Computed values

Within HSE06 ΔSCF on r2SCAN+rVV10 geometries, a C atom (bonded to 3 H and C; one of 4 alike) of intact adsorbed SiH3(NiPr2) on bare α-Al2O3(0001) (coverage 0.73 per nm²) (remark: not checked against measurements; at best metastable, as a reacted form is lower) is found to have a chemical shift ΔEb of the carbon 1s binding energy relative to carbon bonded to 3 hydrogen atoms and to carbon in SiH3(NiPr2) vapour of -0.50 eV.

Within HSE06 ΔSCF on r2SCAN+rVV10 geometries, a C atom (in CH3In; bonded to 3 H and In) of the adsorbed product of the step O-H* + O-InMe2* → (O)2InMe* + CH4 (earlier: InMe3 binds at O-H and loses Me as CH4) on a-SiO2 (4.1 OH/nm²) (coverage 0.69 per nm²) (remark: not checked against measurements; one small patch, and a learned potential made the glass; the surface is metastable, as it has a lower form; the product may have lower forms) is found to have a C 1s XPS chemical shift vs. gas-phase In(CH3)3 (C bonded to 3 H and In) of 1.17 eV.

Within PBEsol ΔSCF on r2SCAN+rVV10 geometries, a C atom (bonded to 3 H and N; one of 8 alike) of intact adsorbed Hf(NMe2)4 on Ir(111)-(2×2) with 0.25 ML of O in fcc sites (coverage 0.98 per nm²) (remark: not checked against measurements) is found to have a C 1s XPS chemical shift vs. C bonded to 3 H and N in tetrakis(dimethylamido)hafnium vapor with the work function of the adsorbate-free surface added of -0.81 eV.

A C atom (bonded to H, 2 C and Hf; C-C 1.42 to 1.47 Å, C-Hf 2.47 Å) of intact adsorbed HfCp2Me2 on clean (110) surface of molybdenum (coverage 0.89 per nm²) was studied in PBEsol ΔSCF on r2SCAN+rVV10 geometries (remark: not checked against measurements; partly dissociated, with a bond stretched by over 18%; at best metastable, as a reacted form is lower), where its core-level C 1s binding-energy shift (relative to C bonded to H, 2 C and Hf in gaseous HfCp2Me2, after adding the adsorbate-free surface's work function) equals -1.30 eV.